First-principles data

Pd3CuAg2 [P-3m1]
functional: r²SCAN
resistivity times mean free path along worst axis: 15.9 ×10⁻¹⁶ Ω m²

Sc3SbSe2 [C2/c]
functional: r²SCAN
resistivity times mean free path along worst axis: 21.8 ×10⁻¹⁶ Ω m²

CaMgGa4 [Immm, no. 71]
functional: r²SCAN
resistivity times mean free path along worst axis: 23.2 ×10⁻¹⁶ Ω m²

Bi7Sb [Cm, no. 8]
functional: r2SCAN+rVV10
resistivity times mean free path along worst axis: 128 ×10⁻¹⁶ Ω m²

La2IrPdP2 [P-6m2, no. 187]
functional: r²SCAN
resistivity times mean free path along worst axis: 161 ×10⁻¹⁶ Ω m²

Sc3Ir4Ga [Pmmm]
functional: r²SCAN
resistivity times mean free path along worst axis: 128 ×10⁻¹⁶ Ω m²

Sc8PSe3S4 [R-3m, no. 166]
functional: r²SCAN
resistivity times mean free path along worst axis: 19.5 ×10⁻¹⁶ Ω m²

Ti6RuAl [C2/m, no. 12]
functional: r²SCAN
resistivity times mean free path along worst axis: 21.9 ×10⁻¹⁶ Ω m²

Sc4BiSbTe2 [P2/m, no. 10]
functional: r2SCAN+rVV10
resistivity times mean free path along worst axis: 18.4 ×10⁻¹⁶ Ω m²

TaMnGaC [P63mc, no. 186]
functional: r²SCAN
resistivity times mean free path along worst axis: 128 ×10⁻¹⁶ Ω m²

Ti2NiPd [Pmm2, no. 25]
functional: r²SCAN
resistivity times mean free path along worst axis: 24.0 ×10⁻¹⁶ Ω m²

Y2CuSi3 [P6/mmm, no. 191]
functional: r²SCAN
resistivity times mean free path along worst axis: 30.7 ×10⁻¹⁶ Ω m²

Ni6RhGe [C2/m]
functional: r²SCAN
resistivity times mean free path along worst axis: 11.4 ×10⁻¹⁶ Ω m²
spin polarisation of current: 64 %

YZr2Ru [Immm, no. 71]
functional: r²SCAN
resistivity times mean free path along worst axis: 16.0 ×10⁻¹⁶ Ω m²

Ag2Au8Al [C2/m]
functional: r²SCAN
resistivity times mean free path along worst axis: 13.7 ×10⁻¹⁶ Ω m²

NiCoRhO4 [P4122]
functional: r2SCAN+U
resistivity times mean free path along worst axis: 75.3 ×10⁻¹⁶ Ω m²
spin polarisation of current: -100 %

Y6SnSb2Te3 [C2/m, no. 12]
functional: r2SCAN+rVV10
resistivity times mean free path along worst axis: 27.7 ×10⁻¹⁶ Ω m²

Ce2CoNi2 [C2/m, no. 12]
functional: r²SCAN
resistivity times mean free path along worst axis: 32.9 ×10⁻¹⁶ Ω m²
spin polarisation of current: 23 %

VMnAs2 [Pnnm]
functional: r²SCAN
resistivity times mean free path along worst axis: 25.5 ×10⁻¹⁶ Ω m²
spin polarisation of current: -33 %

Y2Ga8Al [P4/mmm, no. 123]
functional: r²SCAN
resistivity times mean free path along worst axis: 14.8 ×10⁻¹⁶ Ω m²

SrLa2Pt9 [R-3m]
functional: r²SCAN
resistivity times mean free path along worst axis: 35.1 ×10⁻¹⁶ Ω m²

ZrCo2Al5 [I4/mmm, no. 139]
functional: r²SCAN
resistivity times mean free path along worst axis: 34.9 ×10⁻¹⁶ Ω m²
spin polarisation of current: 5 %

Zr2Fe2Ge2C [C2/m, no. 12]
functional: r²SCAN
resistivity times mean free path along worst axis: 38.0 ×10⁻¹⁶ Ω m²

Y8Ni2Ru [C2/m, no. 12]
functional: r²SCAN
resistivity times mean free path along worst axis: 38.2 ×10⁻¹⁶ Ω m²
spin polarisation of current: -2 %